DFT results

| Compound | Space group | Case | Theory | Remark | Formation energy E_f [eV] |
|---|---|---|---|---|---|
| Sn3Ge7Si2 | Cm | neutral Ge vacancy (site 5 of 7), 36-atom cell, from the pure elements | HSE06 hybrid DFT | doubtful: it includes the strain energy of another functional's geometry | 2.6 |
| HfSnGe2O8 | #44 | neutral Sn on the Ge site (SnGe) (site 1 of 2), 36-atom supercell, elemental reference states | r2SCAN meta-GGA | - | -0.2 |
| Nb3WSe8 | - | neutral Nb vacancy (VNb) (site 1 of 3) in a sheet, 36-atom supercell, elemental reference states | DFT (PBEsol) | - | 5.1 |
| TiMnTe4 | #164 | neutral Ti vacancy (VTi), 24-atom supercell, elemental reference states | rVV10 | - | 3.0 |
| Hf3NbAl2C2 | #156 | neutral C on the Al site (CAl) (next to 6 Al and 6 Hf), 32-atom supercell, elemental reference states | PET-OMAD-S (machine-learned potential) | - | 2.9 |
| MgZn6O7 | #8 | neutral O vacancy (VO) (site 7 of 7), 28-atom supercell, elemental reference states | mBEEF | doubtful: it includes the strain energy of another functional's geometry | 5.2 |
| MgPrNi4 | F-43m | neutral Ni-on-Mg antisite, 24-atom cell, from the pure elements | DFT (PBEsol) | - | 0.7 |
| Rb2OsO2F4 | #12 | neutral Os vacancy (VOs), 36-atom supercell, elemental reference states | r2SCAN+D3(BJ)-ATM | doubtful: it includes the strain energy of another functional's geometry | 7.8 |
| NbMoPt14 | #123 | neutral Pt vacancy (VPt) (site 3 of 5), 32-atom supercell, elemental reference states | PET-OMAD-S (machine-learned potential) | - | 2.0 |
| Rb2GeCl4Br2 | #139 | neutral Cl vacancy (VCl), 36-atom supercell, elemental reference states | r2SCAN meta-GGA | - | 1.8 |
| NbRu3Si2 | P4/mmm | neutral Nb-on-Ru antisite (13-fold site), 24-atom cell, from the pure elements | PET-OMat-S (machine-learned potential) | - | 1.6 |
| CdZnO2 | #122 | neutral O self-interstitial (O_i), 32-atom supercell, elemental reference states | SevenNet-0 (machine-learned potential) | - | 1.5 |
| Hf3ZrS7Se | #156 | neutral S vacancy (VS) (site 4 of 7), 36-atom supercell, elemental reference states | DFT (PBEsol) | doubtful: it includes the strain energy of another functional's geometry | 3.8 |
| Ti3Ga | #223 | neutral Ga vacancy (VGa), gallium-rich, 32 atoms/cell | r2SCAN+SOC | - | 4.1 |
| CaSn2Bi2 | #63 | neutral Sn vacancy (VSn) (site 1 of 2), 30-atom supercell, elemental reference states | HSE06 hybrid DFT | doubtful: it includes the strain energy of another functional's geometry | 0.5 |
| Ba2Mg6Ge3 | #157 | neutral Mg vacancy (VMg) (10-fold site), 33-atom supercell, elemental reference states | HSE06 hybrid DFT | doubtful: it includes the strain energy of another functional's geometry | 1.2 |
| ScHf3Ir12 | #123 | neutral Ir vacancy (VIr) (site 4 of 5), 32-atom supercell, elemental reference states | rev-vdW-DF2 | doubtful: it includes the strain energy of another functional's geometry | 2.5 |
| LiBa5Nb4O15 | R-3m | neutral Ba vacancy (site 1 of 3), 25-atom cell, from the pure elements | TM | doubtful: it includes the strain energy of another functional's geometry | 6.9 |
| Sn6Sb2TeSe3 | #2 | neutral Sn vacancy (VSn) (next to 3 Sb and 3 Se), 36-atom supercell, elemental reference states | PET-OMat-S (machine-learned potential) | - | 0.9 |
| Ti4Pd4Zn | I4/mmm | neutral Pd vacancy, 27-atom cell, from the pure elements | optB88-vdW | doubtful: it includes the strain energy of another functional's geometry | 2.1 |
| W4MoS10 | #160 | neutral S vacancy (VS) (site 8 of 10), 45-atom supercell, elemental reference states | optB88-vdW | doubtful: it includes the strain energy of another functional's geometry | 3.3 |
| SrPd4Ag | F-43m | neutral Sr vacancy, 24-atom cell, from the pure elements | SCAN | doubtful: it includes the strain energy of another functional's geometry | 4.2 |
| BaClBr | #62 | neutral Ba vacancy (VBa), 24-atom supercell, elemental reference states | r2SCAN meta-GGA | - | 8.8 |
| Cd2HgSe3 | #8 | neutral interstitial Cu atom (Cu_i), 30-atom supercell, elemental reference states | r2SCAN meta-GGA | - | 1.5 |
| ScNiAl | #157 | neutral Sc vacancy (VSc), 27-atom supercell, elemental reference states | r2SCAN+rVV10 | - | 3.4 |
| Ba2Ti2O5 | #123 | neutral Ti vacancy (VTi), 36-atom supercell, elemental reference states | MACE-MPA-0 (machine-learned potential) | - | 1.3 |
| Ga6AlSb7 | #8 | neutral Sb vacancy (VSb) (site 2 of 7), 42-atom supercell, elemental reference states | DFT-LDA | doubtful: it includes the strain energy of another functional's geometry | 3.1 |
| LaCoZn | P31m | neutral Ar interstitial, 27-atom cell, from the pure elements | DFT (PBEsol) | - | 3.3 |
| Cd6HgS4Se3 | #160 | neutral Hg on the S site (HgS) (site 1 of 4), 42-atom supercell, elemental reference states | DFT (PBEsol) | doubtful | 3.2 |
| Ga6P5As | P2 | neutral As-on-P antisite (site 2 of 3), 24-atom cell, from the pure elements | DFT (PBEsol) | doubtful: it relaxed to a cell whose proportions differ from the given one's by over 8% | 0.2 |
| Zr3Ta2AlC2 | #156 | neutral Ta vacancy (VTa) (site 1 of 2), 32-atom supercell, elemental reference states | r2SCAN meta-GGA | - | 3.4 |
| CaCo4P2 | P42/mnm | neutral P vacancy, 28-atom cell, from the pure elements | HSE06 hybrid DFT | doubtful: it includes the strain energy of another functional's geometry | -5.7 |